Formula & Symmetry & Case & Method & Remark & A$_{iso}$(¹⁹⁵Pt) [MHz] \\
\hline
wurtzite zinc oxide & No. 186 & Pt atom occupying a Zn lattice site, charge +2, spin 1, about C3v symmetry, nucleus: Pt with 5 O at 2.00 to 2.03 Å, part of the defect and with the most spin & r²SCAN on HSE06 geometries & transition-metal guests' couplings missed their lab check; the ground state is unsure; much of the isotropic part may be the PAW potential's error; the orbital term is left out, and may be large; in a test radical the isotropic part was over 25% off the all-electron value & -833 \\